Compound  Space group  System  Method  Λ_median of heat-carrying phonons [nm]  Median heat-carrier speed [km s⁻¹]  Thermal-conductivity-weighted median phonon lifetime [ps]
Sr4SbPO  I4mm  calculated at 300 K  r²SCAN+rVV10  25  2.5  7.5
bismuth chromium selenide BiCrSe3  P2_1/m  calculated at 600 K  r²SCAN+rVV10  43  1.8  21
barium gallium tantalum oxide Ba4GaTaO8  Cmmm  calculated at 300 K  r2SCAN  32  2.4  12
NiMnTeO6  P4_2nm  calculated at 600 K  r²SCAN+U  38  4.0  8.1
bismuth magnesium iridium oxide BiMgIrO6  P-31c  calculated at 300 K  r2SCAN  29  2.4  12
ZrGeO4  I4_1/amd  calculated at 300 K  r2SCAN  35  3.7  8.9
TbVO4  I41/amd  at 300 K  r2SCAN  40  3.1  12
AsO2  Pnma  calculated at 300 K  r²SCAN+rVV10  9.2  2.2  4.3
Ba2Cu2P2Te2O13  C2/c  at 300 K  r2SCAN  8.0  2.0  3.9
strontium copper iridium oxide Sr3CuIrO6  C2/c  calculated at 300 K  r2SCAN  30  2.7  10
copper molybdenum sulfide Cu3MoS4  P-43m  calculated at 300 K  r2SCAN  43  1.9  21
Ca2CuO2F2  I4/mmm  calculated at 300 K  r2SCAN  10  3.8  2.7